{"compound": "BF3 adsorbed on bare Cu2O(111)", "system": "coverage 0.81 per nm², intact", "method": "rev-vdW-DF2//r²SCAN+rVV10", "remark": "not checked against measurements", "adsorption energy (negative if bound) [eV]": -1.01}